First-principles data

A vacancy–Sr defect pair (v_Al–Sr_La) in rhombohedral LaAlO3 (space group R-3c, No. 167) was studied in HSE (remark: the host may rearrange around Sr_La–v_Al(0); a level of Sr_La–v_Al may be missing), where its metastable E(0/-1) - E_VBM equals 1.50 eV and its metastable E_CBM - E(0/-1) equals 3.96 eV.